Calculated properties

r²SCAN gives PdAu8Al2 [C2/m] an electrons per atom (filled shells, Pd 4d) of 9.5, a band centre from the Fermi level (filled shells, Pd 4d) of -2.16 eV, an electrons per atom (filled shells, Au 5d) of 9.7, a band centre from the Fermi level (filled shells, Au 5d) of -4.87 eV, an electrons per atom (filled shells, Al 3p) of 2.5 and a band centre from the Fermi level (filled shells, Al 3p) of -4.81 eV. r²SCAN predicts that TaVPt14 [P4/mmm] has an electrons per atom (filled shells, Ta 5d) of 3.7, a band centre from the Fermi level (filled shells, Ta 5d) of -4.08 eV, an electrons per atom (filled shells, V 3d) of 3.7, a band centre from the Fermi level (filled shells, V 3d) of -2.34 eV, an electrons per atom (filled shells, Pt 5d) of 8.9 and a band centre from the Fermi level (filled shells, Pt 5d) of -3.56 eV. r²SCAN predicts that MgAuGa5 [P4/mmm] has an electrons per atom (filled shells, Au 5d) of 9.5, a band centre from the Fermi level (filled shells, Au 5d) of -5.93 eV, an electrons per atom (filled shells, Ga 4s) of 1.3, a band centre from the Fermi level (filled shells, Ga 4s) of -5.99 eV, an electrons per atom (filled shells, Ga 4p) of 2.1 and a band centre from the Fermi level (filled shells, Ga 4p) of -4.09 eV. r²SCAN gives Zr3Cu4Zn4 [C2/m] an electrons per atom (filled shells, Zr 4d) of 3.5, a band centre from the Fermi level (filled shells, Zr 4d) of -1.99 eV, an electrons per atom (filled shells, Cu 3d) of 9.7, a band centre from the Fermi level (filled shells, Cu 3d) of -3.30 eV, an electrons per atom (filled shells, Zn 3d) of 9.9 and a band centre from the Fermi level (filled shells, Zn 3d) of -7.30 eV.